We ran optB88-vdW//r2SCAN+rVV10 on the reaction O-H* + Ru(cymene)(chd) → O-Ru(cymene)(chd·H)* (Ru(cymene)(chd) = (1,3-cyclohexadiene)(p-cymene)ruthenium) at a full inhibitor layer of bis(dimethylamino)dimethylsilane (bound by SiMe2(NMe2)2 + H* → SiC4H12N* + C2H7N; 2.1 per nm²) on a-SiO$_2$ (4.1 OH/nm²) (slab cell with a surface area of 1.45 nm²) (remark: not checked against measurements; an unconfirmed saddle; one patch of a glass that a learned potential made; the slab has a lower form) and found that its TS energy relative to separated reactants is 0.56 eV, its reaction barrier from the adsorbed state is 1.73 eV and its change in transition-state energy on inhibition, inhibited minus uninhibited, most favourable site on each surface is 1.54 eV.